First-principles data

Formula, Symmetry, Method, Remark, Result
NaVN2, P4/nmm, DFT (r2SCAN), -, mass per unit volume 3.35 g/cm3; energy relative to competing phases -53 meV per atom; energy of cohesion 4.74 eV/atom
CdZn4Cl10, C2/m, r2SCAN+rVV10, -, hole polaron level above the VBM 2.37 eV; self-trapped hole (STH) binding energy 0.81 eV; hole polaron migration barrier 0.12 eV
CsNa3U4Mo2O20, P-1, r2SCAN+rVV10, -, atomic volume 15.8 A^3/atom
CH3NH2 adsorbed on a Si–Si dimer of the Si(100) surface under +3% strain, -, CCSD(T) embedded in MP2, -, BE of the undissociated molecule 1.35 eV; activation energy for hydrogen transfer 0.739 eV; dissociative adsorption energy (positive if bound) 2.54 eV; energy gain upon dissociation 1.19 eV
ZrPSe, P4/nmm, r2SCAN+rVV10, -, mass per unit volume 5.69 g/cm3; energy relative to competing phases 14 meV per atom; energy of cohesion 5.40 eV/atom; DOS(EF) 0.24 per eV per atom
LaOsGe, P4/nmm, DFT (r2SCAN), -, magnetization M 0.00 μB/atom
"lithium-doped ZnO with a dopant concentration of 10^18 cm⁻³, annealed at 800 °C after growth at 1300 °C, an anion share of 1 and a hydrogen partial pressure of 10^0 bar", -, HSE (33% exact exchange) with charged-cell correction, "hydrogen from H2 or its compound with the anion, whichever gives it the lower chemical potential", acceptor energy level 0.499 eV
hexagonal La2O2S, -, G0W0 with spin-orbit coupling, -, computed bandgap 4.64 eV
CsYO2, P63/mmc, r2SCAN+rVV10, -, mass per unit volume 5.79 g/cm3; energy relative to competing phases -61 meV per atom; energy of cohesion 5.68 eV/atom
Be3HCO3(OH), P1, DFT (r2SCAN), -, mass per unit volume 2.60 g/cm3; energy relative to competing phases 107 meV per atom; energy of cohesion 5.50 eV/atom
CsCo2O4, I-4, r2SCAN+U, -, computed minimum direct band gap 1.54 eV
LiZnVO4, R3, DFT (r2SCAN), -, atomic volume 12.9 A^3/atom
Ag(100)|MgO|MgO|NiO at −0.4% strain, -, PBE+U, -, surface work function 3.63 eV; E_ord 64.8 meV; film stress–thickness product -2.37 N/m; work of separation per unit area 0.377 J/m^2
ZnBe2S3, Imm2, a fit to the RPA's screening (on r2SCAN's bands), -, range-separation parameter μ 1.32 Å⁻¹
(001) KBa4Au5 surface, Cmcm, DFT-PBE, -, specific surface energy 0.33 J/m^2
"GaN: GaN with 2 Mg added, and 2 Ga and 1 N removed, in charge state −1, structure 9c34e3", -, DFT (r2SCAN), -, total energy change from the initial state -0.88 eV